RPBE run on isolated Ir adatom on Co(0001) at an A step (square microfacet) finished: nearest-neighbour distance to Co at the foot of the step = 2.44 Å, Bader charge at the step's foot = -0.55 e, Hirshfeld local magnetic moment magnitude at the bottom of the step = 1.17 μB